{"compound": "zinc-blende InAs", "space_group": "F-43m", "experimental value": "a = 6.058 Å (sphalerite, 298 K), density 5.7 g/cm³", "method": "GGA-PBE", "lattice constant a [Å]": 6.188, "volumetric mass density [g/cm3]": 5.319, "average nearest-neighbour interatomic distance [Å]": 2.679, "mean interatomic distance between arsenic and its 4 nearest neighbouring atoms [Å]": 2.679}
{"compound": "Sr2ZrTiO6", "space_group": "Pmm2", "method": "r²SCAN", "remark": "doubtful: it includes the strain energy of another functional's geometry", "heat of formation [eV/atom]": -3.5}